- ZrTaCu2Ge4 (P4mm): r²SCAN computed band gap 0.00 eV
- Ba7Ag(BO3)6 (P-1): r²SCAN computed band gap 0.16 eV
- Rb2InPuCl6 (P2_1/c): HSE06 computed band gap 3.05 eV
- Rb2VPoSe2 (C2/m): HSE06 computed band gap 1.62 eV
- Na3Mn3VSe8 (R-3m): r²SCAN computed band gap 0.00 eV
- MnIn2GeO6 (R3): HSE06 computed band gap 2.03 eV
- SrV2O6 (P-31m): HSE06 computed band gap 2.99 eV
- Zn2Sn (Cmcm): HSE06 computed band gap 0.00 eV
- LaYS2 (R-3m): HSE06 computed band gap 0.00 eV
- Fr3IF2 (Immm): HSE06 computed band gap 4.74 eV
- C15H13ClN2S (P-1): r²SCAN+rVV10 computed band gap 2.93 eV
- ScTiCoRu (P4mm): r²SCAN computed band gap 0.00 eV
- SrCrHO2 (P4/mmm): HSE06 computed band gap 2.69 eV
- PmBiPa2O8 (Pmmm): HSE06 (remark: 4f levels left out) computed band gap 3.14 eV
- K2BaCdP2 (Pmc2_1): HSE06 computed band gap 1.08 eV
- LaTh2PuS4 (P2/m): r²SCAN computed band gap 0.00 eV
- CuIrS2 (P2/m): r²SCAN computed band gap 0.20 eV
- La2YRh4Ga3 (P-4m2): r²SCAN computed band gap 0.00 eV
- PbMn2SnO8 (Cmmm): HSE06 computed band gap 1.83 eV
- CdTl2GePo4 (I-42m): HSE06 computed band gap 0.19 eV
- Ni2Cu2Zn3 (Cmmm): r²SCAN computed band gap 0.00 eV
- BaMnFeF7 (Cc): r²SCAN+U computed band gap 1.96 eV
- TaVS4 (P2/m): HSE06 computed band gap 0.00 eV
- Ca2CdBiSb (Cmc2_1): HSE06 computed band gap 0.57 eV